First-principles data

PBEsol+U predicts that Al substituting for Ni (Al_{Ni}) in NiBiF5 (space group C2/c, #15) (sublattice concentration 1/4) (remark: not the ground state) has a M_tot per cell of 5 μ_B and a largest single-site spin moment (m_max) of 1.620 μ_B.
r2SCAN+rVV10 predicts that a neutral vanadium-site vacancy (v_{V}) in Ba2VN3 (space group Cmcm, #63) (36-site supercell) has a theoretical maximum bandgap in the neighbourhood of the Fermi energy of 0.233 eV and a theoretical HOMO-LUMO gap of 0.000 eV.
hybrid DFT (HSE06) gives Sr2GaTe4 (space group P2_1/m, #11) a near-Fermi-level density of states (DOS, window half-width ≈ 0.4 eV) of 0.049 states/eV per atom.
DFT (r2SCAN) gives a neutral As vacancy (4-fold site) in LaCoAs2 (space group I4/mmm) (32-atom cell) (remark: doubtful: the cells may differ in a second way, such as a distortion that only some of them made, so their differences needn't come from the stated change) a near-Fermi-level density of states (DOS, window half-width ≈ 0.4 eV) of 0.499 states/eV per atom.
DFT-PBEsol gives Fe substituting for Ir (Fe_{Ir}) in Mn4IrCoSi2 (space group P-4m2, #115) (sublattice concentration 1/4) an energy of substitution of -0.09 eV.
hybrid DFT (HSE06) gives a Zr2Ti2CrN5(110) slab (space group I4mm, #107) (thickness t = 8.7 Å) (remark: not the ground state) a theoretical Eg of 0.00 eV.
DFT (LDA) predicts that the (001) surface of MgScPt (space group Pnma) (12.4 Å film) (remark: doubtful: it includes the strain energy of another functional's geometry) has a surface energy of 1.37 J/m2.
PBEsol+D3 gives KNaCa2Br6 (space group R3) an atomic volume of 31.1 A^3/atom.
DFT (r2SCAN) predicts that Cl substituting for Te in LiLuSTe (space group P3m1) (1 in 9) has a lattice constant a of 4.100 Å, a lattice parameter c of 6.921 Å, a mean distance between the dopant and its 6 nearest neighbours of 2.892 Å and a change in cell volume per atom of -1.548 %.
DFT (r2SCAN) predicts that neutral antisite Bi on the Y sublattice (Bi_{Y}) in LaYBiTe (space group R3m, #160) (52-site supercell) has an average outward displacement of the defect's nearest neighbors of 0.160 Å and a maximum change in position of a host atom of 0.323 Å.
DFT (r2SCAN) predicts that InGa5Al4P6Sb4 (space group Cm, #8) has an In3Al2P3Sb2–Ga3Al2P3Sb2 mixing energy (R3m endmembers as reference) of -2.424 meV atom⁻¹.
DFT-PBEsol predicts that a Cd2SnSiP4(100) slab (space group I-4, #82) (thickness t = 14.4 Å) has an electron affinity χ of 4.07 eV.
vdW-DF3-opt1 predicts that KTlTe2 (space group I4/mcm, #140) has a Hill-averaged shear modulus GH of 13.79 GPa, a VRH Young's modulus of 33.94 GPa, a C11 of 35.05 GPa, a C12 of 14.90 GPa, a C13 of 11.22 GPa and a C33 of 44.66 GPa.
hybrid DFT (HSE06) gives a neutral Ge vacancy in SnIn2GeP4 (space group Fmm2) (32-atom cell) a near-Fermi-level density of states (DOS, window half-width ≈ 0.4 eV) of 0.106 states/eV per atom.
optB88-vdW predicts that Sr6LiMgPd6 (space group C2/m, #12) (remark: doubtful: it includes the strain energy of another functional's geometry) has a formation enthalpy of -0.59 eV per atom.
DFT (LDA) gives Zr substituting for Sc (Zr_{Sc}) in ScPdIn5 (space group P4/mmm, #123) (sublattice concentration 1/4) a near-Fermi-level density of states (DOS, window half-width ≈ 0.4 eV) of 0.432 states/eV per atom.
DFT (r2SCAN) predicts that MoPt9In2 (space group P4/mmm, #123) has a near-Fermi-level density of states (DOS, window half-width ≈ 0.4 eV) of 0.590 states/eV per atom.
r2SCAN+SOC predicts that a Sc3Rh(010) slab (space group Pnma, #62) (thickness t = 8.4 Å) has a near-Fermi-level density of states (DOS, window half-width ≈ 0.2 eV) of 1.347 states/eV per atom.
vdW-DF-cx gives a (110) film of MoIr (about 10 Å thick ({100} on the underlying cubic axes)) a WF of 4.79 eV.
DFT (LDA) predicts that Ti3PdPt2Ge2Si (space group Amm2) (remark: doubtful: the average over energy may be far from the value at the Fermi level itself, and can even change the other way) has a near-Fermi-level density of states (DOS, window half-width ≈ 0.4 eV) of 0.675 states/eV per atom.
rev-vdW-DF2 gives a film with its surfaces parallel to the (10-10) planes of Au5Ag (~9 Å thick ({11-20} of the parent hexagonal lattice), outermost Au replaced by Cu) (remark: doubtful) a near-Fermi-level density of states (DOS, window half-width ≈ 0.2 eV) of 0.254 states/eV per atom.
vdW-DF-C09 predicts that a Zr4Sb2AsP(11-20) slab (space group P-3m1, #164) (thickness t = 3.8 Å) (remark: doubtful: it includes the strain energy of another functional's geometry) has a surface energy of 1.51 J/m2.
PET-MAD-S 1.6 (machine-learned potential) gives Rh7Al3 (space group C2/m, #12) a bulk modulus K of 210 GPa.
PBEsol+DMFT predicts that a Ni5Al(010) slab (space group Pmmn, #59) (thickness t = 11.1 Å) has a max. long-lived d moment (PM state) of 0.414 μ_B, a largest instantaneous d-shell magnetic moment of 1.020 μ_B and a mass enhancement factor of 2.089.
DFT (r2SCAN) gives Ge substituting for Ga (Ge_{Ga}) in SrMgZnGa2 (space group I-4m2, #119) (sublattice concentration 1/10) an energy of substitution of -0.36 eV.
DFT (r2SCAN) gives a KLiBr2(010) slab (space group Cmcm, #63) (thickness t = 14.5 Å) a surface energy of 0.25 J/m2.
hybrid DFT (HSE06) gives As substituting for Ge (As_{Ge}) (9-fold site) in Sr5Ge3 (space group I4/mcm, #140) (sublattice concentration 1/12) a near-Fermi-level density of states (DOS, window half-width ≈ 0.4 eV) of 0.207 states/eV per atom.
rev-vdW-DF2 predicts that a neutral In-site vacancy (V_{In}) (site 4 of 6) in In6AlAs2Sb5 (space group Cm, #8) (42-site supercell) (remark: doubtful: the moment doesn't fit the electron count, so bands are partly filled on this k-mesh) has a M_tot per cell of 0.591 μ_B and a largest single-site spin moment (m_max) of 0.100 μ_B.
DFT (r2SCAN) gives Ti substituting for La (Ti_{La}) in LaAlWO6 (space group P312, #149) (sublattice concentration 1/6) a theoretical maximum bandgap in the neighbourhood of the Fermi energy of 2.640 eV and a theoretical HOMO-LUMO gap of 0.732 eV.
WC predicts that Y2InP (space group R-3m, #166) has a near-Fermi-level density of states (DOS, window half-width ≈ 0.4 eV) of 0.518 states/eV per atom.
PBEsol+DMFT gives tetragonal ZnV2O4 (remark: not the ground state) a max. long-lived d moment (PM state) of 1.913 μ_B and a largest instantaneous d-shell magnetic moment of 2.139 μ_B.
HSE06+D3(BJ) gives a two-dimensional structure of Hf2SeTe3 (space group Pm, #6) (3L) (remark: doubtful) a VBM depth below vacuum of 4.97 eV.